Simulation summary

formula	symmetry	case	method	result
Ni4CaO8	No. 166	under biaxial strain of +1.5% in the (0001) plane, other dimensions fixed	SevenNet-l3i5 (machine-learned potential)	lowest optical phonon frequency at Γ (imaginary shown as negative) 117.4 cm⁻¹
Nb3TaAs2P2	No. 8	ε_biax = -3.6% in the (001) plane	PBEsol	lowest optical phonon frequency at Γ (imaginary shown as negative) 141.4 cm⁻¹
AlAuNi2	No. 123	-	PBEsol	lowest optical phonon frequency at Γ (imaginary shown as negative) 126.5 cm⁻¹
Sr2CuInO3S	P4/nmm	+1.6% biaxial strain in the (001) plane	PBEsol	lowest optical phonon frequency at Γ (imaginary shown as negative) -78.55 cm⁻¹
Cd5S2Se2Te	No. 160	-	Stillinger-Weber (force field)	lowest optical phonon frequency at Γ (imaginary shown as negative) 39.87 cm⁻¹
ordered Mg0.25Zn0.75O	No. 215	-	HSE06	lowest optical phonon frequency at Γ (imaginary shown as negative) 142.5 cm⁻¹
Pt3TeSSe4	P3m1	+1% biaxial strain in the (0001) plane	r2SCAN+D3(BJ)	lowest optical phonon frequency at Γ (imaginary shown as negative) 28.20 cm⁻¹
TaNb2Sb3	Imm2	at 6 GPa	PBEsol	lowest optical phonon frequency at Γ (imaginary shown as negative) 44.26 cm⁻¹
Al3AuRh2Zr3	No. 189	-	PBEsol	lowest optical phonon frequency at Γ (imaginary shown as negative) 102.8 cm⁻¹; ab-plane electron-phonon resistivity at 300 K 178.4 μΩ cm; ρ_c (phonon-limited, 300 K) 14.00 μΩ cm; e-ph coupling constant 0.276; conduction-electron mean free path at 300 K 10.01 nm
Sc2ZrNbGe2	P-4m2	-	MACE-MPA-0 (machine-learned potential)	lowest optical phonon frequency at Γ (imaginary shown as negative) 104.9 cm⁻¹
HfTa2WO10	P4	on the lattice of HfV2WO10	PBEsol	lowest optical phonon frequency at Γ (imaginary shown as negative) 23.25 cm⁻¹
A15 IrMo3	-	pressurized to 5 GPa	BEEF-vdW	lowest optical phonon frequency at Γ (imaginary shown as negative) 87.05 cm⁻¹